First-principles data

Crystal; Symmetry; Theory; Volume [Å³ per atom]
SiGe; Iba2, orthorhombic; PET-OMAD-S (machine-learned potential); 19